DFT results

r²SCAN+rVV10 run on pristine Cu(100), Xe atom (bonded to Cu of the surface) of reacted XeF2 (split into Xe (on Cu) and 2 × F (on Cu)), coverage 0.99 per nm² (remark: other products may be lower) finished: bond length Xe-Cu (to the surface) = 3.10 Å, height above the adsorbate-free surface's top heavy atom = 3.1 Å